According to HSE06 on r²SCAN geometries, a Ga atom (bonded to 4 O; 3.87 Å from the defect) at interstitial H (charge -1; as a hydroxyl; nearest metals Zn at 2.5 Å, Ga at 2.5 Å, Zn at 2.6 Å, Ga at 2.7 Å and Zn at 2.8 Å) in amorphous multicomponent oxide with In, Ga and Zn cations in a mole ratio of 1:1:2 (remark: such values missed their lab check; a learned potential made the glass; metals trap two of the electrons, and in HSE06 such forms are almost never as stable as charge +1; includes a lasting rearrangement of the glass; the sign means little, as η is near 1) has a quadrupole coupling C_Q of ⁷¹Ga of -8.6 MHz.
According to LAK on r²SCAN geometries, a Ga atom (bonded to 4 O; 3.46 Å from the defect) at an O vacancy holding one H (charge -1; as H on metal; the missing O was bonded to 3 Ga; nearest metals Ga at 1.5 Å, Ga at 1.7 Å, Ga at 2.0 Å, Ga at 3.1 Å and Ga at 3.3 Å) in glassy Ga2O3 (remark: such values missed their lab check; a learned potential made the glass; metals trap two of the electrons; the sign means little, as η is near 1) has a quadrupole coupling C_Q of ⁷¹Ga of -18.0 MHz.
According to HSE06 on r²SCAN geometries, a Ga atom (bonded to 4 O; 3.35 Å from the defect) at two interstitial H from a split H2 (charge 0; as one H on metal and a hydroxyl; the metals nearest to either H are Zn at 1.6 Å, Ga at 2.4 Å, Zn at 2.5 Å, Ga at 2.6 Å and Zn at 2.7 Å) in InGaZnO4 in a low-density amorphous state at 5.53 g/cm³ (remark: such values missed their lab check; a learned potential made the glass) has a quadrupole coupling C_Q of ⁷¹Ga of -20.1 MHz.
According to r2SCAN, a Ga atom (with a share of the trapped electrons; neighbours O at 1.92, 1.93 and 1.94 Å; nearest metal Zn at 2.56 Å; 1.55 Å from the defect) at an O vacancy (charge 0; the missing O was bonded to 2 Ga and 2 Zn; nearest metals Zn at 1.5 Å, Ga at 1.5 Å, Zn at 2.3 Å, Ga at 2.3 Å and Ga at 3.5 Å) in amorphous In-Ga-Zn oxide (In:Ga:Zn = 1:3:2) (remark: such values missed their lab check; a learned potential made the glass) has a quadrupole coupling C_Q of ⁷¹Ga of -16.9 MHz and a field-gradient asymmetry η of 0.79.
At the LAK on r²SCAN geometries level, a Ga atom (neighbours O at 1.87, 1.88 and 1.90 Å; H at 1.54 Å; nearest metal Zn at 3.08 Å; 1.54 Å from the defect) at an O vacancy holding two H (charge 0; as two H on metals; the missing O was bonded to 2 Ga and 1 Zn; nearest metals Ga at 1.8 Å, Ga at 2.1 Å, Zn at 2.1 Å, Ga at 3.5 Å and Zn at 3.7 Å) in amorphous Ga-Zn oxide (Ga:Zn = 1:1) (remark: such values missed their lab check; a learned potential made the glass) shows a quadrupole coupling C_Q of ⁷¹Ga of 32.2 MHz and a field-gradient asymmetry η of 0.86.
According to HSE06 on r²SCAN geometries, a Ga atom (neighbours O at 1.83, 1.88, 2.08 and 2.25 Å; H at 1.66 Å; nearest metal In at 3.09 Å; 1.66 Å from the defect) at an O vacancy holding one H (charge +1; as H on metal; the missing O was bonded to 2 In and 1 Ga; nearest metals Ga at 1.8 Å, In at 2.1 Å, In at 2.6 Å, In at 3.2 Å and In at 3.7 Å) in amorphous multicomponent oxide with In, Ga and Zn cations in a mole ratio of 3:1:1 (remark: such values missed their lab check; a learned potential made the glass) has a quadrupole coupling C_Q of ⁷¹Ga of 21.4 MHz and a field-gradient asymmetry η of 0.61.
According to r2SCAN, a Ga atom (bonded to 4 O; 2.67 Å from the defect) at interstitial H (charge -1; as H on metal; nearest metals Zn at 1.6 Å, Zn at 1.7 Å, Ga at 2.7 Å, Zn at 3.0 Å and Ga at 3.5 Å) in amorphous GaZnO_x (Ga/Zn = 1/2) (remark: such values missed their lab check; a learned potential made the glass; usually not the lowest form at this charge; includes a lasting rearrangement of the glass) has a quadrupole coupling C_Q of ⁷¹Ga of 18.8 MHz and a field-gradient asymmetry η of 0.70.
According to HSE06 on r²SCAN geometries, a Ga atom (bonded to 5 O; to 4 O without the defect; 3.21 Å from the defect) at an O vacancy (charge +2; the missing O was bonded to 2 In and 1 Ga; nearest metals In at 2.3 Å, Ga at 2.3 Å, In at 2.4 Å, Ga at 3.2 Å and In at 3.4 Å) in amorphous InGaO_x (In/Ga = 3/1) (remark: such values missed their lab check; a learned potential made the glass; includes a lasting rearrangement of the glass) has a quadrupole coupling C_Q of ⁷¹Ga of -9.4 MHz.
According to LAK on r²SCAN geometries, a Ga atom (neighbours O at 1.86, 1.88, 1.94 and 2.17 Å; H at 1.64 Å; nearest metal Ga at 3.00 Å; 1.64 Å from the defect) at an O vacancy holding one H (charge -1; as H on metal; the missing O was bonded to 1 In and 2 Ga; nearest metals In at 1.8 Å, Ga at 1.8 Å, Ga at 2.4 Å, Ga at 3.2 Å and Ga at 3.3 Å) in amorphous multicomponent oxide with In, Ga and Zn cations in a mole ratio of 1:4:1 (remark: such values missed their lab check; a learned potential made the glass; metals trap two of the electrons, and in HSE06 such forms are almost never as stable as charge +1) has a quadrupole coupling C_Q of ⁷¹Ga of -16.2 MHz and a field-gradient asymmetry η of 0.77.
At the HSE06 on r²SCAN geometries level, a Ga atom (bonded to 4 O; 2.56 Å from the defect) at interstitial H (charge -1; as a hydroxyl; nearest metals Zn at 2.5 Å, Ga at 2.5 Å, Ga at 2.6 Å, Ga at 2.6 Å and Ga at 2.8 Å) in amorphous GaZnO_x (Ga/Zn = 5/1) (remark: such values missed their lab check; a learned potential made the glass; metals trap two of the electrons; the sign means little, as η is near 1) shows a quadrupole coupling C_Q of ⁷¹Ga of 18.5 MHz.
According to r2SCAN, a Ga atom (bonded to 4 O; 3.19 Å from the defect) at an O vacancy with one H 2.8 Å away (charge -1; as H on metal; the missing O was bonded to 3 Ga; the metals nearest to the vacant site are Ga at 1.5 Å, Ga at 1.7 Å, Ga at 2.2 Å, Ga at 3.2 Å and Ga at 3.3 Å) in amorphous In-Ga oxide (In:Ga = 1:5) (remark: such values missed their lab check; a learned potential made the glass; metals trap two of the electrons, and in HSE06 such forms are almost never as stable as charge +1) has a quadrupole coupling C_Q of ⁷¹Ga of -16.0 MHz and a field-gradient asymmetry η of 0.53.
According to HSE06 on r²SCAN geometries, a Ga atom (bonded to 4 O at 1.82 to 1.88 Å) (the lower in coupling of 2 such) in amorphous multicomponent oxide with In, Ga and Zn cations in a mole ratio of 2:1:2 (defect-free, quenched sample 5) (remark: such values missed their lab check; a learned potential made the glass) has a quadrupole coupling C_Q of ⁷¹Ga of 16.2 MHz.
At the HSE06 on r²SCAN geometries level, a Ga atom (with a share of the trapped electrons; neighbours O at 1.85, 1.94, 2.00 and 2.08 Å; nearest metal In at 2.89 Å; 1.77 Å from the defect) at an O vacancy (charge 0; the missing O was bonded to 2 In, 1 Ga and 1 Zn; nearest metals In at 1.7 Å, Ga at 1.8 Å, Zn at 2.2 Å, In at 2.4 Å and In at 3.4 Å) in amorphous In-Ga-Zn oxide (In:Ga:Zn = 3:2:1) (remark: such values missed their lab check; a learned potential made the glass) shows a quadrupole coupling C_Q of ⁷¹Ga of -15.9 MHz and a field-gradient asymmetry η of 0.51.
According to HSE06 on r²SCAN geometries, a Ga atom (bonded to 4 O; 3.29 Å from the defect) at an O vacancy holding two H (charge +2; as one H on metal and a hydroxyl; the missing O was bonded to 2 Ga and 1 Zn; nearest metals Ga at 1.7 Å, Zn at 2.0 Å, Ga at 2.5 Å, Zn at 2.9 Å and Ga at 3.1 Å) in amorphous Ga-Zn oxide (Ga:Zn = 2:1) (remark: such values missed their lab check; a learned potential made the glass; includes a lasting rearrangement of the glass) has a quadrupole coupling C_Q of ⁷¹Ga of -16.4 MHz.
At the HSE06 on r²SCAN geometries level, a Ga atom (neighbours O at 1.89, 1.89, 1.94, 2.04 and 2.04 Å; nearest metal Ga at 3.08 Å; 3.77 Å from the defect) at interstitial H (charge +1; as a hydroxyl; nearest metals In at 2.6 Å, In at 2.8 Å, In at 2.8 Å, Ga at 3.3 Å and In at 3.6 Å) in amorphous In-Ga oxide (In:Ga = 2:1) (remark: such values missed their lab check; a learned potential made the glass) shows a quadrupole coupling C_Q of ⁷¹Ga of 21.0 MHz and a field-gradient asymmetry η of 0.66.
At the LAK on r²SCAN geometries level, a Ga atom (bonded to 4 O; 2.53 Å from the defect) at interstitial H (charge +1; as a hydroxyl; nearest metals Ga at 2.5 Å, In at 2.6 Å, In at 2.6 Å, In at 2.8 Å and Zn at 3.2 Å) in amorphous multicomponent oxide with In, Ga and Zn cations in a mole ratio of 2:3:1 (remark: such values missed their lab check; a learned potential made the glass; includes a lasting rearrangement of the glass) shows a quadrupole coupling C_Q of ⁷¹Ga of 8.9 MHz.
At the HSE06 on r²SCAN geometries level, a Ga atom (bonded to 4 O; 3.51 Å from the defect) at an O vacancy holding two H (charge +2; as one H on metal and a hydroxyl; the missing O was bonded to 3 Ga; nearest metals Ga at 1.9 Å, Ga at 2.0 Å, Ga at 2.4 Å, In at 3.3 Å and Ga at 3.3 Å) in amorphous InGaO_x (In/Ga = 1/1) (remark: such values missed their lab check; a learned potential made the glass) shows a quadrupole coupling C_Q of ⁷¹Ga of 13.5 MHz.
At the HSE06 on r²SCAN geometries level, a Ga atom (bonded to 4 O at 1.82 to 1.87 Å) in amorphous InGaO_x (In/Ga = 1/2) (defect-free, quenched sample 8) (remark: such values missed their lab check; a learned potential made the glass; the sign means little, as η is near 1) shows a quadrupole coupling C_Q of ⁷¹Ga of -9.7 MHz.
At the HSE06 on r²SCAN geometries level, a Ga atom (bonded to 4 O; 2.72 Å from the defect) at interstitial H (charge -1; as a hydroxyl; nearest metals Ga at 2.7 Å, Zn at 2.7 Å, In at 2.8 Å, In at 3.0 Å and In at 3.2 Å) in amorphous In-Ga-Zn oxide (In:Ga:Zn = 10:1:1) (remark: such values missed their lab check; a learned potential made the glass; it may ionize in a larger cell; metals trap two of the electrons, and in HSE06 such forms are almost never as stable as charge +1; includes a lasting rearrangement of the glass) shows a quadrupole coupling C_Q of ⁷¹Ga of -12.3 MHz.
At the HSE06 on r²SCAN geometries level, a Ga atom (bonded to 4 O at 1.79 to 1.88 Å) (the lower in coupling of 2 such) in amorphous GaZnO_x (Ga/Zn = 1/5) (defect-free, quenched sample 5) (remark: such values missed their lab check; a learned potential made the glass) shows a quadrupole coupling C_Q of ⁷¹Ga of -14.0 MHz.
According to HSE06 on r²SCAN geometries, a Ga atom (with a share of the trapped electrons; neighbours O at 1.88, 1.88, 2.08 and 2.14 Å; nearest metal In at 2.71 Å; 1.79 Å from the defect) at an O vacancy with one H 2.3 Å away (charge -1; as H on metal; the missing O was bonded to 3 In and 1 Ga; the metals nearest to the vacant site are Ga at 1.8 Å, In at 2.1 Å, In at 2.3 Å, In at 2.7 Å and Zn at 3.0 Å) in amorphous multicomponent oxide with In, Ga and Zn cations in a mole ratio of 3:1:2 (remark: such values missed their lab check; a learned potential made the glass; the structure isn't a minimum in HSE06; it may ionize in a larger cell; metals trap two of the electrons, and in HSE06 such forms are almost never as stable as charge +1; the sign means little, as η is near 1) has a quadrupole coupling C_Q of ⁷¹Ga of -19.6 MHz and a field-gradient asymmetry η of 0.92.